Task: estimate the r2SCAN result for the (170) surface of CaIrIn2 (space group Cmcm).
Answer: workfunction 3.30 eV

Q: What does the study of a defect (r2SCAN, against HSE06's band edges) give for a vanadium atom occupying a titanium lattice site in orthorhombic Ti$_{2}$Sn$_{3}$O$_{10}$ (space group Cmm2, No. 35)?
A: The defect formation energy E$_{f}$ (E$_{F}$ at midgap, most favorable chemical potentials) is -0.01 eV.

Task: estimate the r2SCAN result for orthorhombic Sr$_{2}$Pt$_{3}$Al$_{5}$ (space group Ibam, No. 72).
Answer: formation energy -0.90 eV atom⁻¹

Q: What does HSE06 give for cubic SrPb$_{7}$Ti$_{8}$O$_{24}$ (space group Pm$\bar{3}$m, No. 221)?
A: The volume per atom is 12.0 Å³/atom.

Q: What does r2SCAN give for tetragonal AgCd$_{2}$GaS$_{4}$ (space group I$\bar{4}$2m, No. 121)?
A: The theoretical density is 4.70 g/cm3, the energy relative to competing phases is 1 meV atom⁻¹ and the cohesive energy (E$_{coh}$) is 3.17 eV atom⁻¹.
Experimentally, AgCd2GaS4 (orthorhombic, Pmn21) has a density of 4.726 g/cm³ (X-ray density).

Task: estimate the r2SCANh result for tetragonal CaBe$_{8}$Cd$_{7}$Sn$_{16}$P$_{32}$ (space group P$\bar{4}$, No. 81).
Answer: calculated band-gap energy 1.69 eV

Q: What does r2SCAN+rVV10 give for Hf2SnSb3 (space group P-4m2)?
A: The theoretical density is 9.89 g/cm3, the energy relative to competing phases is 24 meV atom⁻¹, the cohesive energy (E$_{coh}$) is 4.65 eV atom⁻¹ and the DOS at the Fermi level is 0.30 per eV per atom.

Q: What does r2SCAN give for orthorhombic Mn$_{6}$Rh$_{5}$Ga (space group Cmmm, No. 65)?
A: The volume per atom is 13.8 Å³/atom.

Task: estimate the r2SCAN result for monoclinic Mn$_{8}$Ni$_{9}$Al$_{18}$Bi (space group C2/m, No. 12).
Answer: volume per atom 13.4 Å³/atom

Task: estimate the r2SCAN result for monoclinic Ni$_{3}$Cu$_{4}$Zn (space group C2/m, No. 12).
Answer: calculated band-gap energy 0.00 eV

Q: What does a search for surface states (r2SCAN+rVV10) give for triclinic Ag$_{2}$HgGeTeS$_{3}$ (space group P1, No. 1) (remark: may differ on a face or cut of like energy; a learned potential puts a cut that couldn't be used 0.12 J/m² lower)?
A: The calculated total in-gap energy width of surface states is 0.29 eV, the calculated extension of filled surface states into the gap from the valence band edge is 0.29 eV and the calculated band gap narrowing due to unoccupied surface states is 0.00 eV.

Task: estimate the r2SCAN+U+rVV10 result for orthorhombic BaPr$_{2}$NiO$_{5}$ (space group Immm, No. 71).
Answer: K$_{0}$ 132 GPa

Q: What does r2SCAN give for orthorhombic Mg$_{16}$SbS$_{15}$ (100) (space group Fmm2, No. 42)?
A: The surface energy is 0.72 J m⁻².

Q: What does RPBE give for the (0001) surface of Sc2Ta2C3 (space group R-3m)?
A: The energy of hydrogen adsorption with the revised Perdew–Burke–Ernzerhof (RPBE) functional is -1.03 eV, the energy of nitrogen adsorption with the revised Perdew–Burke–Ernzerhof (RPBE) functional is -1.61 eV and the RPBE adsorption energy of H relative to that of N is 0.58 eV.

Task: estimate the RPBE result for tetragonal Fe$_{4}$Pt (100) (space group I4/m, No. 87).
Answer: energy of oxygen adsorption with the revised Perdew–Burke–Ernzerhof (RPBE) functional -0.774 eV

Q: What does r2SCAN give for tetragonal Ti$_{2}$Nb$_{3}$Mo$_{4}$ (112) (space group I4/mmm, No. 139)?
A: The workfunction is 4.34 eV.